Computed values

Crystal & Space group & Case & Theory & Remark & Result \\
\hline
Fe$_2$Si & P$\bar{3}$m1 & +1% (0001) biaxial strain & MS1 & doubtful & magnetic moment 0.7 μB/atom \\
AlAsSiS & P3m1 & -1% biaxial strain in the (0001) plane & HSE06+D3 & - & onset of strong absorption (10 per μm) 3.296 eV; reflectance at 589 nm 22.69 %; refractive index at 589 nm 2.819; extinction coefficient at 589 nm 0.000; refractive index at 193 nm 2.271; extinction coefficient at 193 nm 2.051 \\